Relaxed structures from a DFT study of these cases:
- a Si dangling bond (backed by three C) with P in place of the Si near the interface of Al2O3 on 4H-SiC(0001)
- a Si dangling bond (backed by three C) near the interface of Al2O3 on 4H-SiC(0001)

They can include metastable forms and reference structures, such as a clean host or a free molecule. Learned potentials proposed many of the starting structures, and made any amorphous part.

A periodic cell (Al50C75H3O81PSi74, charge +1, net moment 1 μB), relaxed in r2SCAN:
284
Lattice="11.0974 0 0 -0.4268 11.0892 0 0.2194 0.2714 24.2736" pbc="T T T"
C 8.166 0.785 0.12
C 10.313 3.067 0.22
C 7.302 3.735 0.212
C 4.269 4.426 0.174
C 6.472 6.644 0.223
C 0.426 8.194 0.205
C 5.573 9.616 0.178
C 0.045 0.078 0.292
C 5.162 1.505 0.314
C 3.417 7.5 0.277
C 8.665 8.901 0.258
C 2.576 10.464 0.284
C 2.201 2.324 0.374
C 1.279 5.222 0.372
C 9.446 5.967 0.425
Si 6.473 0.253 0.799
Si 8.593 2.509 0.786
Si 5.595 3.259 0.837
Si 4.727 6.177 0.761
Si 6.878 8.389 0.787
Si 0.446 1.828 0.879
Si 7.717 5.438 0.899
Si 1.69 7.003 0.862
Si 3.911 9.195 0.898
Si 0.86 9.884 0.879
Si 8.987 10.67 0.851
Si 3.479 1.06 0.979
Si 2.626 4.043 0.996
Si 10.691 4.728 1.046
Si 9.902 7.687 0.984
C 6.456 0.287 2.725
C 8.587 2.512 2.725
C 5.59 3.259 2.75
C 4.723 6.215 2.707
C 6.893 8.429 2.713
C 3.461 1.049 2.826
C 0.479 1.794 2.778
C 2.606 4.016 2.846
C 7.719 5.462 2.789
C 1.737 6.957 2.775
C 9.869 7.697 2.842
C 3.878 9.194 2.777
C 0.901 9.915 2.776
C 9.01 10.657 2.754
C 10.705 4.732 2.881
Si 1.744 0.548 3.41
Si 9.855 1.293 3.386
Si 6.879 2.019 3.361
Si 3.901 2.78 3.43
Si 8.983 4.226 3.427
Si 6.005 4.987 3.384
Si 3.035 5.75 3.412
Si 8.147 7.195 3.403
Si 5.173 7.938 3.355
Si 2.174 8.682 3.407
Si 10.286 9.431 3.413
Si 7.303 10.152 3.373
Si 4.332 10.901 3.409
Si 0.898 3.504 3.453
Si 0.048 6.469 3.456
C 1.748 0.548 5.305
C 9.857 1.294 5.293
C 6.871 2.024 5.278
C 3.89 2.771 5.319
C 0.901 3.505 5.333
C 8.995 4.239 5.319
C 6.008 4.99 5.289
C 3.033 5.736 5.312
C 0.046 6.465 5.338
C 8.146 7.204 5.301
C 5.165 7.942 5.273
C 2.177 8.681 5.308
C 10.287 9.432 5.307
C 7.298 10.155 5.282
C 4.315 10.9 5.302
Si 6.448 0.299 5.912
Si 3.459 1.042 5.92
Si 0.468 1.777 5.915
Si 8.568 2.517 5.921
Si 5.602 3.265 5.918
Si 2.61 4.006 5.933
Si 10.708 4.737 5.938
Si 7.716 5.481 5.922
Si 4.741 6.224 5.924
Si 1.753 6.959 5.944
Si 9.854 7.703 5.926
Si 6.867 8.434 5.918
Si 3.888 9.172 5.921
Si 0.897 9.912 5.926
Si 9.001 10.658 5.913
C 6.436 0.297 7.804
C 3.453 1.044 7.816
C 0.471 1.777 7.808
C 8.565 2.518 7.824
C 5.603 3.269 7.812
C 2.607 4.001 7.832
C 10.711 4.735 7.832
C 7.726 5.486 7.809
C 4.74 6.222 7.821
C 1.752 6.952 7.833
C 9.856 7.706 7.808
C 6.864 8.436 7.812
C 3.882 9.175 7.821
C 0.899 9.908 7.825
C 8.999 10.661 7.812
Si 8.127 0.789 8.44
Si 5.167 1.543 8.428
Si 2.176 2.274 8.418
Si 10.279 3.001 8.405
Si 4.322 4.495 8.446
Si 9.428 5.988 8.444
Si 8.57 8.93 8.441
Si 10.715 11.141 8.408
Si 7.302 3.78 8.458
Si 1.324 5.23 8.461
Si 6.451 6.709 8.46
Si 3.459 7.45 8.46
Si 0.463 8.177 8.453
Si 5.589 9.662 8.462
Si 2.606 10.409 8.454
C 8.101 0.783 10.339
C 5.149 1.556 10.303
C 10.297 2.956 10.331
C 4.312 4.477 10.346
C 9.45 5.996 10.317
C 0.471 8.179 10.349
C 8.576 8.945 10.322
C 10.73 11.176 10.345
C 2.128 2.266 10.386
C 7.32 3.795 10.377
C 1.323 5.216 10.37
C 6.458 6.702 10.35
C 3.45 7.445 10.361
C 5.58 9.656 10.371
C 2.604 10.421 10.363
P 0.45 1.773 10.858
Si 8.528 2.492 10.916
Si 5.61 3.264 10.946
Si 8.964 10.662 10.929
Si 6.384 0.294 10.988
Si 3.477 1.045 10.979
Si 2.608 4.022 10.975
Si 10.696 4.752 10.953
Si 7.778 5.542 11.047
Si 4.754 6.219 10.96
Si 1.748 6.935 10.981
Si 9.853 7.723 10.973
Si 6.867 8.424 11.009
Si 3.878 9.161 10.972
Si 0.92 9.88 10.974
O 10.573 4.677 12.527
H 4.72 6.186 12.451
O 6.177 0.355 12.618
O 3.615 1.142 12.643
O 8.419 2.451 12.565
O 5.589 3.186 12.613
O 2.756 4.01 12.646
O 1.829 6.878 12.64
O 9.749 7.894 12.623
O 6.912 8.293 12.606
O 3.761 9.256 12.621
O 0.89 9.679 12.608
O 9.069 10.741 12.551
O 7.997 5.705 12.674
Al 4.257 10.822 13.503
Al 3.979 2.879 13.599
Al 8.114 7.433 13.571
Al 9.357 4.095 13.662
Al 2.009 8.482 13.704
Al 10.19 9.418 13.718
Al 9.58 1.028 13.772
Al 6.896 2.355 13.765
O 10.386 2.599 14.037
Al 2.563 5.432 13.951
O 10.527 11.123 14.384
O 7.975 1.024 14.611
O 5.133 1.92 14.64
O 7.749 3.756 14.598
O 8.701 8.921 14.622
O 2.719 10.155 14.604
O 3.938 4.391 14.739
O 2.887 7.092 14.737
O 2.076 1.736 14.838
O 0.472 8.727 14.786
Al 1.131 11.107 14.886
Al 0.718 2.829 15.031
O 1.269 4.573 14.955
O 9.775 5.197 15.055
O 5.173 10.435 15.133
O 7.641 6.817 15.241
Al 7.946 5.13 15.738
Al 6.695 11.172 15.784
Al 0.141 5.5 15.99
Al 3.84 9.615 16.078
Al 8.152 8.386 16.231
Al 4.754 1.393 16.271
Al 4.456 4.411 16.427
Al 2.85 7.172 16.501
O 10.949 2.396 16.588
O 0.988 6.889 16.649
Al 0.382 8.617 16.62
O 0.602 10.717 16.61
O 6.251 4.388 16.753
O 4.538 8.005 16.829
O 2.318 8.896 16.847
O 6.417 1.386 16.892
O 7.374 10.012 16.905
O 3.485 11.128 17.019
O 4.07 2.792 17.146
O 9.71 8.46 17.151
O 8.903 5.074 17.319
O 3.266 5.543 17.271
Al 0.239 0.981 17.581
O 0.36 4.696 17.634
Al 6.86 2.951 17.702
Al 10.045 3.574 17.738
O 7.294 7.444 17.714
Al 1.927 10.465 17.853
O 8.542 2.633 18.091
Al 5.633 7.779 18.213
O 1.864 1.127 18.37
Al 1.885 5.182 18.416
Al 8.65 6.484 18.365
O 9.664 11.213 18.535
Al 3.296 2.139 18.595
O 0.583 9.079 18.607
Al 7.121 10.312 18.688
O 5.542 9.484 18.888
Al 9.9 9.09 18.98
O 10.671 2.578 19.186
O 2.393 3.576 19.214
Al 9.156 1.453 19.395
O 6.165 3.462 19.357
O 9.828 7.247 19.424
O 2.691 10.015 19.351
O 7.376 0.815 19.548
O 4.612 1.191 19.473
O 5.36 6.461 19.517
O 8.184 9.297 19.613
O 1.693 6.448 19.68
Al 4.307 10.471 19.677
O 8.137 5.51 19.765
Al 1.782 8.429 19.829
Al 6.476 5.119 19.947
Al 1.024 2.837 20.107
Al 5.924 2.05 20.457
O 3.386 8.142 20.598
Al 9.435 6.289 20.925
O 10.205 9.706 20.944
O 1.524 1.365 21.037
Al 4.422 6.897 21.061
O 9.625 1.173 21.194
O 0.666 4.18 21.174
Al 1.502 5.814 21.425
Al 8.517 9.185 21.408
O 4.513 10.336 21.44
Al 11.16 0.265 21.486
O 1.366 9.092 21.517
O 4.424 2.558 21.601
O 3.418 5.474 21.599
O 11.023 6.844 21.737
O 8.282 7.396 21.715
O 7.207 2.34 21.791
O 6.443 5.146 21.784
O 5.727 7.884 21.855
O 9.248 4.689 22.016
Al 3.025 9.334 22.04
O 7.272 10.364 21.965
Al 2.988 1.44 22.124
Al 8.266 0.946 22.377
Al 7.656 3.958 22.519
Al -0.005 8.522 22.526
Al 5.756 9.604 22.484
Al 3.936 4.066 22.612
Al 6.882 6.787 22.568
Al 10.841 4.193 22.729
O 2.751 10.959 23.035
O 0.382 0.359 23.142
O 3.512 8.038 23.122
O 9.366 9.149 23.117
O 2.601 2.817 23.173
O 1.225 5.246 23.215
H 5.357 1.769 23.493
H 9.718 6.286 23.611

A periodic cell (Al50C75H3O81PSi74, charge +2), relaxed in r2SCAN:
284
Lattice="11.0974 0 0 -0.4268 11.0892 0 0.2194 0.2714 24.2736" pbc="T T T"
C 8.165 0.786 0.12
C 10.311 3.067 0.221
C 7.3 3.736 0.213
C 4.268 4.428 0.174
C 6.47 6.645 0.224
C 0.424 8.195 0.206
C 5.573 9.617 0.18
C 0.044 0.079 0.293
C 5.161 1.506 0.315
C 3.416 7.501 0.279
C 8.664 8.902 0.257
C 2.575 10.464 0.285
C 2.201 2.324 0.374
C 1.277 5.221 0.368
C 9.444 5.969 0.426
Si 6.472 0.254 0.795
Si 8.591 2.51 0.783
Si 5.594 3.26 0.835
Si 4.726 6.178 0.759
Si 6.877 8.389 0.784
Si 8.985 10.671 0.848
Si 0.444 1.83 0.875
Si 7.715 5.439 0.897
Si 1.689 7.003 0.857
Si 3.91 9.196 0.896
Si 0.859 9.884 0.876
Si 3.478 1.061 0.977
Si 2.625 4.045 0.993
Si 10.689 4.729 1.042
Si 9.9 7.688 0.981
C 6.455 0.289 2.728
C 8.584 2.514 2.726
C 4.721 6.217 2.709
C 6.891 8.43 2.715
C 3.459 1.051 2.827
C 0.476 1.796 2.78
C 5.588 3.261 2.751
C 2.604 4.018 2.846
C 7.717 5.463 2.79
C 1.735 6.958 2.776
C 9.866 7.698 2.843
C 3.876 9.195 2.779
C 0.898 9.915 2.776
C 9.007 10.658 2.755
C 10.702 4.734 2.881
Si 1.743 0.548 3.402
Si 9.851 1.294 3.378
Si 6.877 2.021 3.357
Si 3.899 2.782 3.425
Si 0.897 3.507 3.445
Si 8.98 4.228 3.422
Si 6.003 4.989 3.382
Si 3.033 5.753 3.408
Si 8.144 7.196 3.4
Si 5.171 7.939 3.353
Si 2.172 8.683 3.402
Si 10.283 9.432 3.408
Si 7.3 10.153 3.37
Si 4.33 10.902 3.405
Si 0.045 6.471 3.452
C 1.746 0.549 5.304
C 9.851 1.296 5.293
C 6.866 2.026 5.282
C 3.887 2.773 5.32
C 0.898 3.509 5.332
C 8.992 4.241 5.321
C 6.005 4.992 5.291
C 3.03 5.739 5.314
C 0.043 6.469 5.34
C 8.143 7.206 5.302
C 5.162 7.943 5.275
C 2.173 8.683 5.311
C 10.283 9.434 5.308
C 7.294 10.157 5.285
C 4.312 10.902 5.304
Si 6.444 0.301 5.911
Si 3.457 1.044 5.91
Si 0.465 1.78 5.889
Si 8.563 2.521 5.912
Si 5.599 3.269 5.917
Si 2.609 4.01 5.923
Si 10.704 4.741 5.927
Si 7.711 5.484 5.92
Si 4.739 6.226 5.924
Si 1.75 6.961 5.942
Si 9.848 7.705 5.923
Si 6.863 8.435 5.917
Si 3.887 9.173 5.918
Si 0.893 9.912 5.916
Si 8.996 10.658 5.903
C 6.43 0.3 7.806
C 3.451 1.044 7.819
C 0.466 1.78 7.798
C 8.559 2.522 7.831
C 5.598 3.271 7.815
C 2.604 4.007 7.836
C 10.708 4.742 7.836
C 7.721 5.489 7.811
C 4.735 6.224 7.824
C 1.748 6.956 7.834
C 9.852 7.709 7.809
C 6.86 8.439 7.814
C 3.878 9.177 7.822
C 0.895 9.91 7.831
C 8.992 10.663 7.818
Si 8.117 0.79 8.441
Si 5.167 1.547 8.431
Si 2.182 2.28 8.37
Si 10.269 3.014 8.361
Si 9.418 5.995 8.444
Si 8.563 8.927 8.444
Si 10.705 11.136 8.365
Si 7.292 3.788 8.463
Si 4.323 4.5 8.452
Si 1.323 5.239 8.463
Si 6.445 6.712 8.463
Si 3.457 7.453 8.463
Si 0.457 8.175 8.454
Si 5.586 9.663 8.464
Si 2.606 10.406 8.455
C 8.089 0.786 10.338
C 5.138 1.558 10.305
C 9.444 6 10.316
C 0.466 8.184 10.349
C 8.575 8.95 10.325
C 2.109 2.266 10.413
C 10.301 2.949 10.353
C 7.31 3.797 10.382
C 4.303 4.477 10.353
C 1.32 5.226 10.372
C 6.454 6.703 10.352
C 3.449 7.447 10.364
C 5.578 9.657 10.373
C 2.603 10.417 10.36
C 10.73 11.193 10.378
P 0.448 1.778 10.618
Si 8.499 2.487 10.925
Si 8.934 10.662 10.942
Si 6.372 0.293 10.994
Si 3.481 1.026 10.984
Si 5.597 3.263 10.967
Si 2.603 4.044 10.991
Si 10.699 4.781 10.957
Si 4.751 6.222 10.969
Si 1.75 6.945 10.99
Si 9.849 7.728 10.98
Si 6.862 8.424 11.015
Si 3.883 9.159 10.982
Si 0.937 9.868 10.986
Si 7.771 5.544 11.055
O 10.554 4.666 12.52
H 4.719 6.188 12.459
O 6.176 0.361 12.621
O 3.599 1.128 12.637
O 8.404 2.466 12.565
O 5.564 3.172 12.628
O 1.829 6.881 12.644
O 9.751 7.892 12.627
O 6.913 8.296 12.609
O 3.768 9.261 12.625
O 0.895 9.669 12.609
O 9.067 10.748 12.553
O 2.739 4.004 12.652
O 7.99 5.707 12.676
Al 4.266 10.822 13.526
Al 3.923 2.839 13.637
Al 8.112 7.434 13.58
Al 9.344 4.074 13.663
Al 2.014 8.477 13.724
Al 10.211 9.397 13.74
Al 9.588 1.003 13.8
Al 6.881 2.345 13.771
O 10.408 2.577 13.991
Al 2.571 5.429 13.971
O 10.558 11.113 14.37
O 7.978 1.016 14.61
O 5.112 1.873 14.639
O 7.744 3.742 14.602
O 8.705 8.924 14.625
O 2.723 10.164 14.606
O 3.932 4.372 14.749
O 2.896 7.089 14.742
O 2.104 1.776 14.791
O 0.477 8.701 14.794
Al 1.157 11.137 14.9
Al 0.719 2.842 15.018
O 1.264 4.582 14.95
O 9.778 5.167 15.053
O 5.192 10.405 15.132
O 7.654 6.812 15.242
Al 7.943 5.122 15.745
Al 6.702 11.16 15.788
Al 0.137 5.499 15.999
Al 3.855 9.607 16.088
Al 8.158 8.383 16.238
Al 4.767 1.393 16.293
Al 4.465 4.413 16.437
Al 2.858 7.17 16.51
O 10.951 2.392 16.562
Al 0.391 8.608 16.634
O 0.618 10.749 16.608
O 0.998 6.881 16.659
O 6.264 4.386 16.753
O 4.541 7.999 16.836
O 2.321 8.897 16.841
O 6.434 1.388 16.887
O 7.383 10.007 16.91
O 3.498 11.123 17.017
O 9.717 8.455 17.148
O 4.083 2.794 17.155
O 8.918 5.078 17.317
O 3.274 5.54 17.273
Al 0.249 1.008 17.61
O 0.37 4.685 17.635
Al 6.872 2.95 17.711
Al 10.054 3.572 17.729
O 7.299 7.441 17.713
Al 1.934 10.472 17.852
O 8.556 2.636 18.1
Al 5.639 7.775 18.22
O 1.887 1.135 18.374
Al 1.891 5.184 18.42
Al 8.659 6.487 18.368
O 9.673 11.197 18.534
Al 3.312 2.149 18.611
O 0.588 9.082 18.598
Al 7.123 10.306 18.692
O 5.544 9.482 18.889
Al 9.903 9.101 18.98
O 10.709 2.535 19.147
O 2.405 3.583 19.223
O 2.696 10.015 19.348
Al 9.162 1.439 19.392
O 6.171 3.462 19.358
O 9.834 7.252 19.427
O 7.385 0.812 19.543
O 4.625 1.189 19.474
O 5.363 6.459 19.519
O 8.185 9.293 19.614
O 1.694 6.45 19.68
Al 4.311 10.468 19.68
O 8.143 5.511 19.764
Al 1.785 8.431 19.828
Al 6.482 5.12 19.949
Al 1.035 2.833 20.105
Al 5.929 2.051 20.462
O 3.388 8.143 20.599
Al 9.437 6.291 20.925
O 10.206 9.708 20.946
O 1.531 1.363 21.039
Al 4.422 6.896 21.061
O 9.633 1.181 21.19
O 0.658 4.176 21.166
Al 1.501 5.813 21.422
Al 8.518 9.183 21.408
O 4.513 10.339 21.444
Al 11.166 0.265 21.487
O 1.366 9.096 21.515
O 4.426 2.559 21.601
O 3.416 5.475 21.6
O 11.026 6.844 21.74
O 8.284 7.395 21.718
O 7.21 2.339 21.793
O 6.444 5.146 21.785
O 5.726 7.885 21.857
O 9.247 4.689 22.018
Al 3.026 9.333 22.04
O 7.275 10.366 21.966
Al 2.994 1.438 22.126
Al 8.271 0.947 22.373
Al 7.656 3.958 22.518
Al -0.004 8.523 22.523
Al 5.758 9.605 22.483
Al 3.937 4.068 22.609
Al 6.882 6.787 22.567
Al 10.839 4.189 22.724
O 2.75 10.959 23.039
O 0.378 0.365 23.144
O 3.509 8.038 23.125
O 9.367 9.151 23.118
O 2.605 2.815 23.175
O 1.224 5.239 23.214
H 5.357 1.77 23.494
H 9.715 6.286 23.612

A periodic cell (Al50C75H3O81PSi74, charge -1, net moment 1 μB), relaxed in r2SCAN:
284
Lattice="11.0974 0 0 -0.4268 11.0892 0 0.2194 0.2714 24.2736" pbc="T T T"
C 8.167 0.782 0.119
C 10.316 3.065 0.217
C 7.304 3.732 0.209
C 4.27 4.424 0.172
C 6.474 6.641 0.22
C 0.427 8.193 0.204
C 5.574 9.614 0.176
C 0.047 0.076 0.291
C 5.163 1.502 0.312
C 3.418 7.499 0.276
C 8.666 8.899 0.257
C 2.577 10.462 0.283
C 2.203 2.321 0.375
C 1.282 5.222 0.376
C 9.449 5.965 0.424
Si 6.474 0.251 0.804
Si 8.595 2.506 0.791
Si 5.597 3.255 0.842
Si 4.729 6.175 0.765
Si 6.88 8.386 0.79
Si 0.448 1.825 0.884
Si 7.72 5.435 0.902
Si 1.692 7.002 0.869
Si 3.912 9.193 0.901
Si 0.862 9.882 0.885
Si 8.989 10.668 0.856
Si 3.48 1.058 0.983
Si 2.627 4.04 1.002
Si 9.903 7.685 0.988
Si 10.694 4.725 1.052
C 6.459 0.283 2.723
C 8.59 2.507 2.723
C 5.592 3.255 2.748
C 4.725 6.211 2.703
C 6.896 8.425 2.711
C 3.462 1.045 2.825
C 0.481 1.79 2.777
C 2.608 4.011 2.846
C 7.722 5.457 2.787
C 1.74 6.954 2.774
C 9.871 7.692 2.841
C 3.879 9.191 2.774
C 0.903 9.911 2.775
C 9.013 10.653 2.753
C 10.707 4.726 2.881
Si 1.745 0.545 3.423
Si 9.859 1.289 3.399
Si 6.882 2.014 3.369
Si 3.902 2.775 3.44
Si 8.986 4.22 3.436
Si 6.007 4.982 3.391
Si 3.037 5.746 3.419
Si 8.15 7.19 3.409
Si 5.175 7.934 3.361
Si 2.175 8.679 3.417
Si 10.288 9.428 3.423
Si 7.306 10.149 3.381
Si 4.334 10.897 3.416
Si 0.9 3.497 3.465
Si 0.05 6.464 3.464
C 1.749 0.543 5.308
C 9.861 1.288 5.296
C 6.873 2.017 5.276
C 3.891 2.765 5.318
C 0.902 3.496 5.336
C 8.997 4.23 5.319
C 6.01 4.983 5.287
C 3.035 5.73 5.309
C 0.049 6.458 5.337
C 8.149 7.197 5.299
C 5.167 7.936 5.27
C 2.177 8.677 5.308
C 10.289 9.426 5.308
C 7.302 10.149 5.28
C 4.317 10.894 5.299
Si 6.45 0.292 5.922
Si 3.459 1.035 5.939
Si 8.573 2.507 5.939
Si 5.602 3.256 5.928
Si 7.719 5.472 5.93
Si 4.742 6.217 5.931
Si 9.858 7.697 5.936
Si 6.869 8.429 5.924
Si 3.89 9.168 5.929
Si 0.898 9.909 5.946
Si 9.005 10.654 5.932
Si 0.473 1.77 5.952
Si 2.61 3.999 5.95
Si 10.711 4.727 5.954
Si 1.756 6.953 5.954
C 6.441 0.288 7.804
C 3.457 1.034 7.811
C 0.484 1.77 7.826
C 8.574 2.508 7.824
C 5.606 3.26 7.811
C 2.608 3.997 7.824
C 10.712 4.725 7.831
C 7.731 5.477 7.807
C 4.745 6.215 7.818
C 1.754 6.946 7.833
C 9.86 7.697 7.808
C 6.867 8.427 7.809
C 3.885 9.168 7.821
C 0.899 9.903 7.829
C 9.006 10.654 7.815
Si 5.166 1.532 8.439
Si 9.437 5.974 8.45
Si 8.575 8.924 8.447
Si 8.136 0.779 8.453
Si 2.191 2.27 8.503
Si 10.298 2.983 8.457
Si 7.31 3.765 8.462
Si 4.318 4.484 8.454
Si 1.328 5.214 8.466
Si 6.456 6.699 8.463
Si 3.462 7.443 8.462
Si 0.469 8.176 8.46
Si 5.593 9.654 8.465
Si 2.605 10.412 8.462
Si 10.723 11.149 8.467
C 8.114 0.766 10.348
C 5.186 1.54 10.309
C 10.271 2.961 10.329
C 4.332 4.494 10.346
C 9.46 5.982 10.319
C 8.566 8.916 10.319
C 2.252 2.293 10.351
C 7.319 3.787 10.37
C 1.332 5.202 10.367
C 6.468 6.692 10.35
C 3.454 7.439 10.358
C 0.477 8.171 10.353
C 5.583 9.641 10.37
C 2.61 10.425 10.365
C 10.703 11.137 10.353
Si 8.557 2.489 10.907
Si 5.62 3.261 10.925
Si 2.623 3.978 10.947
Si 10.705 4.707 10.947
Si 8.982 10.634 10.933
Si 6.402 0.284 10.985
Si 3.475 1.084 10.962
Si 7.789 5.522 11.037
Si 4.763 6.214 10.956
Si 1.747 6.916 10.969
Si 9.855 7.708 10.967
Si 6.873 8.409 11.005
Si 3.871 9.161 10.963
Si 0.905 9.901 10.96
P 0.185 1.684 11.264
H 4.729 6.199 12.448
O 10.598 4.687 12.533
O 6.174 0.315 12.613
O 8.401 2.5 12.567
O 5.613 3.201 12.6
O 2.781 4.026 12.638
O 1.832 6.87 12.635
O 9.748 7.874 12.623
O 6.907 8.261 12.606
O 3.746 9.244 12.62
O 0.899 9.682 12.602
O 9.005 10.611 12.571
O 3.639 1.155 12.652
O 8.018 5.675 12.678
Al 4.242 10.828 13.465
Al 9.635 1.106 13.584
Al 4.02 2.912 13.558
Al 8.122 7.422 13.565
Al 9.343 4.155 13.651
Al 2.004 8.491 13.667
Al 10.146 9.448 13.681
Al 6.922 2.39 13.768
Al 2.556 5.436 13.916
O 10.315 2.679 14.146
O 10.506 11.155 14.344
O 8.003 1.044 14.557
O 5.16 1.986 14.646
O 7.738 3.793 14.621
O 8.707 8.896 14.632
O 2.717 10.159 14.603
O 3.938 4.414 14.731
O 2.878 7.101 14.727
O 0.461 8.756 14.767
Al 1.103 11.092 14.835
O 2.042 1.715 14.884
Al 0.703 2.831 15.035
O 1.268 4.581 14.961
O 9.755 5.29 15.045
O 5.154 10.497 15.141
O 7.591 6.834 15.247
Al 7.939 5.16 15.736
Al 6.729 11.201 15.734
Al 0.136 5.52 15.967
Al 3.826 9.634 16.061
Al 4.768 1.376 16.237
Al 8.14 8.389 16.223
Al 4.445 4.406 16.412
Al 2.843 7.178 16.482
O 10.965 2.412 16.633
O 0.979 6.907 16.639
Al 0.369 8.633 16.584
O 0.585 10.688 16.591
O 6.231 4.409 16.774
O 4.535 8.019 16.82
O 2.315 8.899 16.849
O 6.429 1.389 16.882
O 7.368 10.026 16.885
O 3.478 11.137 17.033
O 4.072 2.78 17.131
O 9.701 8.464 17.157
O 8.887 5.078 17.32
O 3.258 5.549 17.267
Al 0.232 0.95 17.53
O 0.34 4.725 17.631
Al 6.854 2.96 17.679
Al 10.04 3.583 17.744
O 7.292 7.456 17.726
Al 1.917 10.455 17.844
O 8.531 2.639 18.085
Al 5.626 7.787 18.201
O 1.837 1.111 18.366
Al 1.875 5.186 18.4
Al 8.65 6.49 18.359
O 9.659 11.242 18.531
Al 3.279 2.12 18.558
O 0.579 9.086 18.614
Al 7.12 10.328 18.666
O 5.544 9.491 18.885
Al 9.899 9.086 18.971
O 10.623 2.642 19.242
O 2.38 3.566 19.189
O 2.689 10.013 19.349
Al 9.152 1.477 19.393
O 6.167 3.463 19.355
O 9.825 7.252 19.427
O 4.599 1.195 19.473
O 5.359 6.464 19.513
O 7.368 0.822 19.551
O 8.186 9.317 19.604
O 1.69 6.446 19.68
Al 4.305 10.477 19.665
O 8.137 5.518 19.765
Al 1.78 8.43 19.823
Al 6.476 5.12 19.935
Al 1.016 2.843 20.099
Al 5.926 2.048 20.444
O 3.383 8.136 20.596
Al 9.432 6.29 20.923
O 10.205 9.707 20.944
O 1.518 1.37 21.034
Al 4.424 6.895 21.055
O 9.617 1.165 21.197
O 0.686 4.182 21.185
Al 1.506 5.817 21.424
Al 8.516 9.191 21.4
O 4.513 10.331 21.431
Al 11.155 0.268 21.483
O 1.365 9.088 21.516
O 4.425 2.559 21.602
O 3.422 5.472 21.598
O 11.021 6.845 21.736
O 8.279 7.401 21.709
O 7.206 2.341 21.789
O 6.448 5.148 21.777
O 5.726 7.882 21.852
O 9.252 4.69 22.014
Al 3.025 9.334 22.036
O 7.269 10.363 21.965
Al 2.986 1.442 22.119
Al 8.261 0.945 22.379
Al 7.657 3.958 22.517
Al -0.006 8.525 22.529
Al 5.753 9.602 22.484
Al 3.937 4.064 22.614
Al 6.882 6.787 22.567
Al 10.848 4.198 22.731
O 2.753 10.96 23.029
O 0.386 0.35 23.138
O 3.512 8.038 23.119
O 9.365 9.148 23.114
O 2.6 2.816 23.172
O 1.229 5.255 23.218
H 5.358 1.765 23.492
H 9.721 6.284 23.61
